Calculated properties

At the r2SCAN meta-GGA level, tetragonal LaIr2Si (lanthanum iridium silicide) (#141) shows an interband part of Im ε(ω) at a photon energy of 3 eV of 15 and an interband part of Im ε(ω) at a photon energy of 5 eV of 8.3. According to r2SCAN meta-GGA, tetragonal Pd-Pt-Au-Al compound PdPtAuAl (#99) has an interband part of Im ε(ω) at a photon energy of 3 eV of 8.4 and an interband part of Im ε(ω) at a photon energy of 5 eV of 5.9. At the r2SCAN meta-GGA level, tetragonal V-Co-Al compound V2Co9Al (#123) shows an interband part of Im ε(ω) at a photon energy of 0.5 eV of 56, an interband part of Im ε(ω) at a photon energy of 0.75 eV of 49, an interband part of Im ε(ω) at a photon energy of 1 eV of 49, an interband part of Im ε(ω) at a photon energy of 1.25 eV of 53, an interband part of Im ε(ω) at a photon energy of 1.5 eV of 48 and an interband part of Im ε(ω) at a photon energy of 2 eV of 38. According to r2SCAN meta-GGA, tetragonal Ti-Ni-Al compound TiNi6Al (#123) has an interband part of Im ε(ω) at a photon energy of 0.5 eV of 21, an interband part of Im ε(ω) at a photon energy of 0.75 eV of 36, an interband part of Im ε(ω) at a photon energy of 1 eV of 50, an interband part of Im ε(ω) at a photon energy of 1.25 eV of 53, an interband part of Im ε(ω) at a photon energy of 1.5 eV of 48 and an interband part of Im ε(ω) at a photon energy of 2 eV of 37. According to r2SCAN meta-GGA, tetragonal YRhZnGe2 (yttrium rhodium zinc germanide) (#119) has an interband part of Im ε(ω) at a photon energy of 0.5 eV of 28, an interband part of Im ε(ω) at a photon energy of 0.75 eV of 32, an interband part of Im ε(ω) at a photon energy of 1 eV of 34, an interband part of Im ε(ω) at a photon energy of 1.25 eV of 30, an interband part of Im ε(ω) at a photon energy of 1.5 eV of 21 and an interband part of Im ε(ω) at a photon energy of 2 eV of 19. According to r2SCAN meta-GGA, rhombohedral Sc-Zr-Rh compound Sc3ZrRh4 (#166) has an interband part of Im ε(ω) at a photon energy of 0.5 eV of 56, an interband part of Im ε(ω) at a photon energy of 0.75 eV of 31, an interband part of Im ε(ω) at a photon energy of 1 eV of 25, an interband part of Im ε(ω) at a photon energy of 1.25 eV of 20, an interband part of Im ε(ω) at a photon energy of 1.5 eV of 16 and an interband part of Im ε(ω) at a photon energy of 2 eV of 11. According to r2SCAN meta-GGA, CrRuIr2 (P4/mmm) has an interband part of Im ε(ω) at a photon energy of 0.5 eV of 72, an interband part of Im ε(ω) at a photon energy of 0.75 eV of 48, an interband part of Im ε(ω) at a photon energy of 1 eV of 43, an interband part of Im ε(ω) at a photon energy of 1.25 eV of 50, an interband part of Im ε(ω) at a photon energy of 1.5 eV of 37 and an interband part of Im ε(ω) at a photon energy of 2 eV of 43. According to r2SCAN meta-GGA, Li5Tl2 (R-3m) has an interband part of Im ε(ω) at a photon energy of 3 eV of 10 and an interband part of Im ε(ω) at a photon energy of 5 eV of 2.7. According to r2SCAN meta-GGA, BaCaPd4In2 (P-6m2) has an interband part of Im ε(ω) at a photon energy of 3 eV of 6.8 and an interband part of Im ε(ω) at a photon energy of 5 eV of 4.1. At the r²SCAN+rVV10 level, Ba2AuTe3 (Cmcm) shows an interband part of Im ε(ω) at a photon energy of 3 eV of 8.2 and an interband part of Im ε(ω) at a photon energy of 5 eV of 6.8. At the r2SCAN meta-GGA level, orthorhombic Al2GaGe2PtSc3 (#38) shows an interband part of Im ε(ω) at a photon energy of 0.5 eV of 25, an interband part of Im ε(ω) at a photon energy of 0.75 eV of 16, an interband part of Im ε(ω) at a photon energy of 1 eV of 17, an interband part of Im ε(ω) at a photon energy of 1.25 eV of 22, an interband part of Im ε(ω) at a photon energy of 1.5 eV of 20 and an interband part of Im ε(ω) at a photon energy of 2 eV of 21. At the r2SCAN meta-GGA level, hexagonal Y-In compound Y3In (#194) shows an interband part of Im ε(ω) at a photon energy of 0.5 eV of 41, an interband part of Im ε(ω) at a photon energy of 0.75 eV of 28, an interband part of Im ε(ω) at a photon energy of 1 eV of 32, an interband part of Im ε(ω) at a photon energy of 1.25 eV of 27, an interband part of Im ε(ω) at a photon energy of 1.5 eV of 23 and an interband part of Im ε(ω) at a photon energy of 2 eV of 16. At the r2SCAN meta-GGA level, cubic Pr-Sn compound Pr3Sn (#221) shows an interband part of Im ε(ω) at a photon energy of 3 eV of 9.5 and an interband part of Im ε(ω) at a photon energy of 5 eV of 9.2. At the r2SCAN meta-GGA level, tetragonal Ru-Al compound RuAl5 (#140) shows an interband part of Im ε(ω) at a photon energy of 3 eV of 17 and an interband part of Im ε(ω) at a photon energy of 5 eV of 11. At the r2SCAN meta-GGA level, rhombohedral Sc-Pd-Ag-Ga compound Sc4Pd2AgGa (#166) shows an interband part of Im ε(ω) at a photon energy of 0.5 eV of 90, an interband part of Im ε(ω) at a photon energy of 0.75 eV of 29, an interband part of Im ε(ω) at a photon energy of 1 eV of 13, an interband part of Im ε(ω) at a photon energy of 1.25 eV of 8.5, an interband part of Im ε(ω) at a photon energy of 1.5 eV of 7.5 and an interband part of Im ε(ω) at a photon energy of 2 eV of 7.0. According to r2SCAN meta-GGA, hexagonal Ta2Cr3Ge (tantalum chromium germanide) (#194) has an interband part of Im ε(ω) at a photon energy of 0.5 eV of 70, an interband part of Im ε(ω) at a photon energy of 0.75 eV of 46, an interband part of Im ε(ω) at a photon energy of 1 eV of 46, an interband part of Im ε(ω) at a photon energy of 1.25 eV of 47, an interband part of Im ε(ω) at a photon energy of 1.5 eV of 40 and an interband part of Im ε(ω) at a photon energy of 2 eV of 33. At the r2SCAN meta-GGA level, hexagonal Sr-Cu-Al compound SrCu4Al6 (#187) shows an interband part of Im ε(ω) at a photon energy of 3 eV of 17 and an interband part of Im ε(ω) at a photon energy of 5 eV of 4.9. At the r²SCAN+rVV10 level, tetragonal Ba2Te3 (barium telluride) (#141) shows an interband part of Im ε(ω) at a photon energy of 0.5 eV of 19, an interband part of Im ε(ω) at a photon energy of 0.75 eV of 7.8, an interband part of Im ε(ω) at a photon energy of 1 eV of 3.3, an interband part of Im ε(ω) at a photon energy of 1.25 eV of 1.7, an interband part of Im ε(ω) at a photon energy of 1.5 eV of 1.0 and an interband part of Im ε(ω) at a photon energy of 2 eV of 0.58. At the r2SCAN meta-GGA level, cubic Ce-Tl compound Ce3Tl (#221) shows an interband part of Im ε(ω) at a photon energy of 0.5 eV of 65, an interband part of Im ε(ω) at a photon energy of 0.75 eV of 64, an interband part of Im ε(ω) at a photon energy of 1 eV of 61, an interband part of Im ε(ω) at a photon energy of 1.25 eV of 44, an interband part of Im ε(ω) at a photon energy of 1.5 eV of 33 and an interband part of Im ε(ω) at a photon energy of 2 eV of 25. At the r2SCAN meta-GGA level, trigonal V-Fe-Ru compound VFeRu (#164) shows an interband part of Im ε(ω) at a photon energy of 3 eV of 33 and an interband part of Im ε(ω) at a photon energy of 5 eV of 9.7. According to r2SCAN meta-GGA, tetragonal Ba-Y-Ag compound BaYAg2 (#123) has an interband part of Im ε(ω) at a photon energy of 3 eV of 10 and an interband part of Im ε(ω) at a photon energy of 5 eV of 4.2. At the r2SCAN meta-GGA level, tetragonal Y-Ag compound Y4Ag3 (#139) shows an interband part of Im ε(ω) at a photon energy of 0.5 eV of 37, an interband part of Im ε(ω) at a photon energy of 0.75 eV of 24, an interband part of Im ε(ω) at a photon energy of 1 eV of 22, an interband part of Im ε(ω) at a photon energy of 1.25 eV of 22, an interband part of Im ε(ω) at a photon energy of 1.5 eV of 20 and an interband part of Im ε(ω) at a photon energy of 2 eV of 14. According to r2SCAN meta-GGA, cubic Ti-Nb-Mo compound Ti2NbMo (#216) has an interband part of Im ε(ω) at a photon energy of 3 eV of 18 and an interband part of Im ε(ω) at a photon energy of 5 eV of 12. At the r2SCAN meta-GGA level, rhombohedral NiIrTe6 (nickel iridium telluride) (#148) shows an interband part of Im ε(ω) at a photon energy of 3 eV of 15 and an interband part of Im ε(ω) at a photon energy of 5 eV of 5.2.